[GGA-PBEsol] Zr3P(301) surface in Pnma: WF = 3.5 eV